1. Ce2In (P63/mmc): HSE03 theoretical VBM–CBM gap 0.00 eV
2. TiGeTe4 (Cmc21), 2D slab, 2 layers: HISS+SOC theoretical VBM–CBM gap 0.94 eV
3. CuAsO2 (P-1), sheet, 1 layer: PBEsol+D3(BJ) theoretical VBM–CBM gap 1.82 eV
4. AlBi2Se4 (Pbam): HSE theoretical VBM–CBM gap 0.00 eV
5. epsilon-Au3In: DFT-LDA theoretical VBM–CBM gap 0.00 eV
6. SrPtWO6 (P312), (11-20) surface plane, 5.2 Å film: SCAN+rVV10 (remark: doubtful: a missing or small moment may come from starting with too little spin, or none) theoretical VBM–CBM gap 0.31 eV
7. NaH3ZnO3 (P42bc): GGA-PBEsol theoretical VBM–CBM gap 3.24 eV
8. Gd2Au2Sn (P4/mbm), (100) surface plane, 3.9 Å film: HSE03 theoretical VBM–CBM gap 0.00 eV
9. Nb2IrAl3, (10-10)-oriented film, about 9 Å thick (on the ordered crystal's own axes), with Ga for the outermost Al: HISS theoretical VBM–CBM gap 0.00 eV
10. RbAuSeS2 (C2/c), (100) surface plane, 9.1 Å film: sX-LDA (remark: doubtful: the cells may differ in a second way, such as a distortion that only some of them made, so their differences needn't come from the stated change) theoretical VBM–CBM gap 2.11 eV
11. BaMg2Sn2 (P4/nmm), (100) surface plane, 7.3 Å film: r²SCAN theoretical VBM–CBM gap 0.00 eV
12. WReSSe3 (Pmn21), 2D slab, 2 layers: r2SCAN+rVV10+SOC theoretical VBM–CBM gap 0.00 eV
13. ordered MgSe0.5Te0.5 (P3m1): DD-r2SCANH theoretical VBM–CBM gap 3.35 eV
14. ScBi2S4Cl (C2/m): DFT-LDA theoretical VBM–CBM gap 1.49 eV
15. Co6PdNi (P3m1), (11-20) surface, 5.0 Å film: HSE theoretical VBM–CBM gap 0.00 eV
16. Cd2HgTe3 (Imm2), (010) surface plane, 13.8 Å film: HSE12 theoretical VBM–CBM gap 1.77 eV